First-principles data

With r2SCAN, we obtain for Li<sub>2</sub>Zr<sub>9</sub>C<sub>6</sub>O<sub>6</sub> in C2/m a heat of formation of -2.00 eV atom⁻¹.
With r2SCAN, we obtain for SrGa<sub>6</sub>Al<sub>6</sub>O<sub>19</sub> in P6<sub>3</sub>mc a heat of formation of -2.76 eV atom⁻¹.
With r2SCAN, we obtain for Ba<sub>5</sub>Nb<sub>3</sub>O<sub>13</sub> in P-3 a heat of formation of -3.06 eV atom⁻¹.
With r2SCAN+rVV10, we obtain for BeB<sub>2</sub>N<sub>2</sub> in R-3m a heat of formation of -0.67 eV atom⁻¹.